Task: estimate the r2SCAN+rVV10 result for a molybdenum substitutional on zirconium (MoZr) in C15 ZrCr2 (1 out of 8) (remark: doubtful: the average over energy may be far from the value at the Fermi level itself, and can even change the other way).
Answer: density of electronic states g(E) within roughly 0.4 eV on either side of the Fermi level 0.705 states/eV per atom

Task: estimate the HSE06 hybrid DFT result for the (10-11) facet of Ti7Cr6 (R-3m) (d_slab = 8.2 Å).
Answer: density of electronic states g(E) within roughly 0.2 eV on either side of the Fermi level 0.688 states/eV per atom

Q: What does SevenNet-0 (machine-learned potential) give for Mo3Co (Pm-3n)?
A: The volume per atom is 15 Å³/atom.

Q: What does r2SCAN meta-GGA give for the (11-20) facet of YNi4GaAl2 (R-3m) (d_slab = 4.0 Å)?
A: The density of electronic states g(E) within roughly 0.2 eV on either side of the Fermi level is 0.708 states/eV per atom.